Computed values

We ran rev-vdW-DF2 on the reaction SiClI2* → SiI2* + Cl* on Ni/Si-terminated NiSi(111) (remark: this method missed its lab check) and found that its activation barrier from the adsorbed reactant is 0.23 eV.
We ran PBEsol on polar o-phase Hf0.5Zr0.5O2 (Pca2_1) doped with Y on 6.25% of cation sites, with 1.56% of the O sites vacant for charge compensation and a further 3.12% vacant uncompensated (stress-free, one quasi-random Hf15Zr15Y2O61 cell, uniform polarization reversal with oxygen crossing the cation planes, through Pbcm) (remark: the same calculation in r2SCAN+rVV10 missed its lab check; real films switch at far lower fields) and found that its intrinsic coercive field from the path's steepest slope (forward) is 15.8 MV/cm and its intrinsic coercive field from the path's steepest slope (backward) is 14.6 MV/cm.
When HfRe2 (No. 194) (r2SCAN structure) is calculated with r2SCAN with spin–orbit coupling + Boltzmann transport with a constant mean free path (remark: not checked against measurements), the transverse orbital magnetoresistance Δρ/ρ (averaged over three axes, with field times mean free path at 100 T nm) is 1.1 %, the transverse orbital magnetoresistance Δρ/ρ (averaged over three axes, with field times mean free path at 1000 T nm) is 38 %, the longitudinal orbital magnetoresistance Δρ/ρ (averaged over three axes, with field times mean free path at 100 T nm) is 0.30 % and the longitudinal orbital magnetoresistance Δρ/ρ (averaged over three axes, with field times mean free path at 1000 T nm) is 6.8 %.
We ran r2SCAN+rVV10 on a free-standing (110)-cut membrane of rutile-structured GeO2 (P42/mnm) comprising 4 cationic layers (2×1 cell, with 1 H2O taken up on each face per 36 Å² cell) (remark: not checked against measurements) and found that its mean bond length of O bound to 2 cations (at the surface) is 1.80 Å, its mean Bader charge of O bound to 2 cations (at the surface) is -1.23 e, its mean bond length of O bound to 3 cations (at the surface) is 1.90 Å, its mean Bader charge of O bound to 3 cations (at the surface) is -1.28 e, its mean bond length of OH bound to 1 cation (at the surface) is 1.83 Å and its mean Bader charge of OH bound to 1 cation (at the surface) is -0.64 e.